Task: estimate the r2SCAN ΔSCF on r2SCAN+rVV10 geometries result for a surface Hf atom (bonded to 4 O, and to 2 O of the adsorbate; 0.8 Å below the adsorbate-free surface's top heavy atom) beside reacted H2O2 (split into HO2 (on Hf) and H (on O)) on pristine (001) facet of m-HfO<sub>2</sub> (coverage 0.95 per nm²) (remark: its lab check passed, but had no case like this; the surface is metastable, as it has a lower form; other products may be lower; less sure for a transition metal in a compound).
Answer: Hf 4f7/2 chemical shift referenced to the substrate's own Hf 4f7/2 line -0.13 eV, initial-state part of BE(Hf 4f7/2) − BE(substrate Hf 4f7/2) -0.40 eV and final-state term of ΔE<sub>B</sub>(Hf 4f7/2) relative to the substrate peak 0.27 eV